Calculated properties

At the r2SCAN level, tetragonal WSi2 [No. 139] (C11b structure, [100] tension at a constant hydrostatic pressure of 8 GPa, other stress components relaxed, stress and strain relative to the hydrostatic state) shows a length of the most stretched Si–Si bond at 12.5% tensile strain of 2.694 angstrom.
According to r2SCAN, cubic CoSi2 [No. 225] (fluorite structure, [100] tension at a constant hydrostatic pressure of 4 GPa, other stress components relaxed, stress and strain relative to the hydrostatic state) (remark: run without spin, though a magnetic state lies lower at the highest stress) has a length of the most stretched Si–Si bond at 0% tensile strain of 2.639 angstrom, a length of the most stretched Si–Si bond at 1% tensile strain of 2.666 angstrom, a length of the most stretched Si–Si bond at 2.5% tensile strain of 2.705 angstrom, a length of the most stretched Si–Si bond at 5% tensile strain of 2.771 angstrom, a length of the most stretched Si–Si bond at 7.5% tensile strain of 2.837 angstrom and a length of the most stretched Si–Si bond at 10% tensile strain of 2.903 angstrom.